Calculated properties

Within DFT (r2SCAN), an O atom (bonded to 4 Zn; 2.85 Å from the defect) at interstitial H (charge -1; as H on metal; nearest metals Zn at 1.6 Å, Zn at 1.9 Å, Zn at 2.7 Å, Ga at 2.9 Å and Zn at 3.3 Å) in amorphous InGaZnO_x (In/Ga/Zn molar ratio 1/3/6) (remark: not checked against measurements; a learned potential made the glass; usually not the lowest form at this charge; includes a lasting rearrangement of the glass; without the cell's charged background, about 0.2 eV higher per unit of positive charge; with the core hole its sign may differ) is found to have an initial-state O 1s binding-energy shift (relative to its element's mean in the defect-free film) of -0.21 eV and an initial-state O 1s binding-energy shift (relative to the same atom without the defect) of -0.18 eV.
Within LAK on r2SCAN geometries, a Ga atom (bonded to 5 O; to 4 O without the defect; 3.85 Å from the defect) at an O vacancy holding one H (charge +1; as H on metal; the missing O was bonded to 3 Ga; nearest metals Ga at 1.7 Å, Ga at 1.9 Å, Ga at 2.2 Å, In at 3.2 Å and Ga at 3.7 Å) in amorphous InGaO_x (In/Ga = 1/2) (remark: such values missed their lab check; a learned potential made the glass; includes a lasting rearrangement of the glass) is found to have a quadrupole coupling C_Q of ⁷¹Ga of -15.1 MHz.
a shorted capacitor of wurtzite Al0.67Sc0.33N (0001) on Al(111) and under Ru(0001) (8 cation planes thick, ordered alloy with zigzag chains of the rarer cation, fcc Al and hcp Ru strained to fit the film, abrupt single-domain model) was studied in r2SCAN+rVV10 (remark: not checked against measurements; an electrode reconstructed; such voltages were far off in lab checks, mostly with the wrong sign), where its built-in voltage (top electron barrier minus bottom, at zero displacement field) equals 0.51 V.
Within HISS + one-dimensional multiphonon theory with HSE06 coupling, Tc on the Ti site (TcTi) in antiferrodistortive strontium titanium oxide (total magnetic moment 0 μB for q = +3 and 1 μB for q = +2) (remark: depends on the cell's size; may include a distortion of the host itself; other routes probably dominate; such values missed their lab check badly, and real capture can be far faster) is found to have a direct multiphonon capture cross-section at 300 K (hole capture at charge +2) of 2.3e-17 cm².